formula  symmetry  case  theory  remark  electron affinity χ [eV]
CuPt-ordered InP0.5As0.5(11-20) slab  -  thickness t = 8.4 Å  HSE  -  3.7
Zr2TiS3Se3  R3  sheet, 1 layer  PBE+D3(BJ)  -  5.3
GaTe  R3m  sheet, 4 layers  HSE06@PBE  doubtful  4.0
beta-GaAlO3  C2/m  (100) surface, 17.7 Å film  LAK  -  3.4